Calculated properties

Within binary-encounter-Bethe (BEB) theory on G0W0 levels//ωB97X-D3(BJ), gaseous SnF4 (name: tin tetrafluoride) (remark: not checked against measurements) is found to have a total ionisation cross section σ_ion for 20 eV electrons of 0.943 Å², a total ionisation cross section σ_ion for 30 eV electrons of 3.29 Å², a total ionisation cross section σ_ion for 50 eV electrons of 5.82 Å², a total ionisation cross section σ_ion for 70 eV electrons of 6.91 Å², a total ionisation cross section σ_ion for 100 eV electrons of 7.41 Å² and a total ionisation cross section σ_ion for 200 eV electrons of 6.80 Å².